According to HSE06 on r²SCAN geometries, magnesium on the silicon sublattice at the C-core 30° Shockley partial dislocation in silicon carbide (#216) (Burgers vector 1/6⟨112⟩, line along ⟨110⟩, glide plane (111), core structure: glide set, with its core atoms paired along the line, one defect per 12.3 Å of line) (remark: not checked against measurements) has a transition level above the bulk valence band (-1/-2, in the bulk) of 1.29 eV.